Computed values

HSE06-D3(BJ)//r2SCAN+rVV10 gives the reaction Mg(C5H5)2(g) + NH2* → NH(MgC5H5)* + C5H6(g) (exchange with a surface group; the two bonds swap partners) at a surface Ga atom on otherwise uncovered (10-10) surface of Al0.25Ga0.75N (a neighbouring N bears H, 1.29 nm² cell) (remark: not checked against measurements; a higher saddle may lie on the way; crowded by its periodic images; one random arrangement of the alloy; the saddle covers only a later part of the step; the saddle covers only part of the step) a reverse barrier from the adsorbed products of 0.64 eV.
rev-vdW-DF2//r2SCAN+rVV10 predicts that the reaction O-GaEt2* + H2O → O-GaEt(OH)* + C2H6 (co-reactant's ligand exchange; following O-H* + GaEt3 → O-GaEt2* + C2H6; the grafted Ga is bonded to one O and one OH of the surface) on hydroxylated wurtzite ZnO(0001), OH_br density = 5.6 nm⁻² (br = bridging) (1.08 nm² cell) (remark: r2SCAN+rVV10 missed its lab check on barriers; a higher saddle may lie on the way; the barrier may be largely the molecule's release from another site; the polar slab has an unscreened field; the saddle covers only a later part of the step; the saddle covers only part of the step) has a reverse barrier from the adsorbed products of 1.39 eV.
rev-vdW-DF2//r2SCAN+rVV10 gives the etch step (*N)SiF3 + HCl(g) + H2O(g) → *NH + H2O(g) + SiClF3(g) (HCl breaking the last Si-N back bond, with H2O as the proton's relay; once the site has reacted with 2 HF; the site also has a dative bond) on β-Si3N4(0001) terminated with 6.0 NH2/nm² and 6.0 NH/nm² (1.50 nm² cell) (remark: r2SCAN+rVV10 missed its lab check on barriers; a higher saddle may lie on the way; other bonds change too; the by-product is still bonded; the reference surface relaxed to a lower form; the saddle covers only a later part of the step; the saddle covers only part of the step) a reverse barrier from the adsorbed products of 0.93 eV.
r2SCAN+rVV10 gives a Si dangling bond back-bonded to three O atoms near the interface of SiO2 on Si0.5Ge0.5(001) strained to Si (3.6 Å into the amorphous SiO2 from interface 2, total charge 0, reaction: Si-H + NH3 → Si-NH2 + H2) (remark: one path at one site in one model; the products have a lower arrangement; not checked against measurements) an activation energy of the reverse reaction of 1.67 eV.
RPBE predicts that a Si dangling bond (backed by three Si, a centre of the Pb family) near the interface of interface between SiO2 and Si(001) (0.9 Å into the Si from interface 1, total charge 0, reaction: Si-F + H2O → Si-OH + HF) (remark: one path at one site in one model; the products have a lower arrangement; not checked against measurements) has an activation energy of the reverse reaction of 0.77 eV.
r2SCAN meta-GGA gives a Si dangling bond (backed by three C) near the interface of SiO2 on 4H-SiC(11-20) (0.8 Å into the 4H-SiC from interface 1, total charge 0, reaction: Si-H + H2O → Si-OH + H2) (remark: one path at one site in one model; more than one step, with one saddle converged; the products have a lower arrangement; not checked against measurements) an activation energy of the reverse reaction of 0.40 eV.
RPBE gives a Si dangling bond back-bonded to three O atoms near the interface of SiO2 on Si0.75Ge0.25(110) strained to Si (4.3 Å into the amorphous SiO2 from interface 2, total charge 0, reaction: Si• + H2S → Si-SH + H) (remark: one path at one site in one model; the bonds that change differ from those named; an end point may not be fully relaxed; may include a change elsewhere in the stack; only one step of a longer route, starting from an intermediate; not checked against measurements) an activation energy of the reverse reaction of 0.18 eV.
HSE06-D3(BJ)//r2SCAN+rVV10 predicts that the reaction Mg(C5H5)2(g) → MgC5H5* + C5H5* (dissociative adsorption; MgC5H5 goes to the N atom and C5H5 to the Ga atom) at two top atoms that face each other across a trough (bare Ga and bare N) on clean GaN(10-10) (1.32 nm² cell) (remark: r2SCAN+rVV10 missed its lab check on barriers; a higher saddle may lie on the way; a lower path may exist; crowded by its periodic images; the saddle covers only a later part of the step; the saddle covers only part of the step) has a reverse reaction barrier of 0.17 eV.
HSE06-D3(BJ)//r2SCAN+rVV10 predicts that the ligand transfer O* + GeF4 → O-GeF3* + F*, which hands F to a top Hf atom (originally bonded to 6 O) on clean m-HfO2(-111) (1.31 nm² cell) (remark: not checked against measurements; a higher saddle may lie on the way; the saddle covers only a later part of the step; the saddle covers only part of the step) has an E_a,rev of 0.00 eV.
rev-vdW-DF2//r2SCAN+rVV10 gives the etch step (*Ge)(*GeH)2Ge(OH) + H2O(g) + NH3(g) → (*GeH)2Ge(OH)2 + *GeH + NH3(g) (H2O breaking the Ge-Ge back bond, with NH3 as the proton's relay) on Ge(110), with one H on each top Ge atom (1.36 nm² cell) (remark: r2SCAN+rVV10 missed its lab check on barriers; a higher saddle may lie on the way; the saddle covers only a later part of the step; the saddle covers only part of the step) a reverse barrier from the adsorbed products of 0.76 eV.
RPBE//r2SCAN+rVV10 predicts that the reaction RuCp2 → Ru(C5H5)* + C5H5* (dissociative adsorption) on unpassivated Pt(111) surface (1.07 nm² cell) (remark: r2SCAN+rVV10 missed its lab check on barriers; a higher saddle may lie on the way; its electronic state is in doubt; the saddle covers only a later part of the step; the saddle covers only part of the step) has a reverse reaction barrier of 0.91 eV.
rev-vdW-DF2//r2SCAN+rVV10 gives the etch step (*NH)(*O)SiF2 + HCl(g) → (*NH)SiClF2 + *OH (HCl breaking the Si-O back bond; once the site has reacted with 1 HF) on amorphous Si2N2O surface with 1.7 NH2/nm², 3.4 OH/nm² and 3.4 NH/nm² (at the Si that starts bonded to F at 1.58, F at 1.60, O at 1.62 and N at 1.68 Å, whose 1.62 Å bond breaks, 1.18 nm² cell) (remark: r2SCAN+rVV10 missed its lab check on barriers; a higher saddle may lie on the way; its edge-sharing tetrahedra may be unusually reactive; one patch of a glass that a learned potential made; one site of one small amorphous model; the saddle covers only a later part of the step; the saddle covers only part of the step; the surface is metastable, as it has a lower form) an activation energy of the reverse reaction of 0.86 eV.
r2SCAN meta-GGA predicts that an intact Hf–O bond close to the HfO2/GaAs(110) interface (1.8 Å into the amorphous HfO2 from interface 1, the upper (110) face of GaAs against HfO2, total charge 0, reaction: Hf-O + H2 → Hf-H + H-O) (remark: one path at one site in one model; the products have a lower arrangement; not checked against measurements) has an activation energy of the reverse reaction of 0.28 eV.
rev-vdW-DF2//r2SCAN+rVV10 predicts that the etch step (*Si)GeCl3 → *SiCl + GeCl2(g) (GeCl2 leaving; once the site has reacted with 2 Cl2) on chlorine-passivated Si0.5Ge0.5(100)-2×1 surface with a single Cl bonded to every dimer atom (at the Ge that starts bonded to Cl at 2.18, Cl at 2.18, Cl at 2.20, Cl at 2.77 and Si at 2.53 Å, whose 2.18 Å bond breaks, whose 2.53 Å bond breaks, 1.22 nm² cell) (remark: r2SCAN+rVV10 missed its lab check on barriers; a lower path may exist; includes the strain of a crowded layer; may include the relief of strain in an etched pit; one random arrangement of the alloy; other bonds change too) has a reverse barrier from the adsorbed products of 1.08 eV.
r2SCAN+rVV10 predicts that the etch step CH3Cl(g) → CH3 (on 1 Al and 2 Ru) + Cl (on 2 Ru) (CH3Cl breaking its C-Cl bond) on clean (110) surface of RuAl (1.00 nm² cell) (remark: not checked against measurements; its electronic state is in doubt; r2SCAN+rVV10's magnetism here may be an artefact) has an E_a,rev of 2.37 eV.
LC-ωPBE gives a vacant O site near the interface of SiO2 on both polar faces of GaN (6.1 Å into the amorphous SiO2 from interface 1, the Ga face, (0001), of GaN against SiO2, total charge 0, reaction: Si-Si + a free H atom → Si• + H-Si, or a bridge of H) (remark: one path at one site in one model; not checked against measurements) an activation energy of the reverse reaction of 2.13 eV.
RPBE//r2SCAN+rVV10 predicts that the reaction SiH4(g) → SiH3* + H* (dissociative adsorption) at two atoms of one trimer (bare As and bare As) on clean InAs(111)B-2×2 (1.92 nm² cell) (remark: r2SCAN+rVV10 missed its lab check on barriers; other bonds change too) has a reverse reaction barrier of 0.42 eV.
r2SCAN meta-GGA gives a vacant N site near the interface of SiO2 on both polar faces of Al0.25Ga0.75N (3.9 Å into the Al0.25Ga0.75N from interface 1, the metal face, (0001), of Al0.25Ga0.75N against SiO2, total charge +1, reaction: the N vacancy + H2 → 2 H on its cations) (remark: one path at one site in one model; the H2 is bound to the site; an end point may not be fully relaxed; more than one step, with one saddle converged; a doubtful saddle; no saddle lies above both ends; the path dips below its end; not checked against measurements) an activation energy of the reverse reaction of 1.68 eV.
HSE06-D3(BJ)//r2SCAN+rVV10 with a ωB97M-V cluster correction predicts that the etch step (*O)3Si(OH) + HF(g) + H2O(g) → (*O)2SiF(OH) + *OH + H2O(g) (HF breaking the Si-O back bond, with H2O as the proton's relay) on amorphous SiO2 bearing 2.1 trimethylsiloxy groups and 2.1 OH groups per nm² (at the Si that starts bonded to O at 1.60, O at 1.61, O at 1.62 and O at 1.65 Å, whose 1.61 Å bond breaks, 1.45 nm² cell) (remark: r2SCAN+rVV10 missed its lab check on barriers; a higher saddle may lie on the way; a lower path may exist; one patch of a glass that a learned potential made; one site of one small amorphous model; the product is barely a minimum) has a reverse barrier from the adsorbed products of 0.03 eV.
rev-vdW-DF2//r2SCAN+rVV10 gives the reaction O-Ga(NMe2)2* + H2O → O-Ga(NMe2)(OH)* + HNMe2 (co-reactant's ligand exchange; following O-H* + Ga(NMe2)3 → O-Ga(NMe2)2* + HNMe2; the grafted Ga is bonded to one O and one OH of the surface) on hydroxylated rutile SnO2(110), with 4.7 terminal OH and 4.7 bridging OH per nm² (1.29 nm² cell) (remark: r2SCAN+rVV10 missed its lab check on barriers; a barrierless path may exist; sensitive to the slab's thickness; the reference surface relaxed to a lower form; the starting surface has a lower form; the surface rearranged as it relaxed) a reverse barrier from the adsorbed products of 0.88 eV.
rev-vdW-DF2//r2SCAN+rVV10 gives the reaction RuO4 → RuO3* + O* (dissociative adsorption) on unpassivated Cu(111) surface (0.88 nm² cell) (remark: r2SCAN+rVV10 missed its lab check on barriers; a higher saddle may lie on the way; a structure isn't fully relaxed; the saddle covers only a later part of the step; the saddle covers only part of the step) a reverse reaction barrier of 0.14 eV.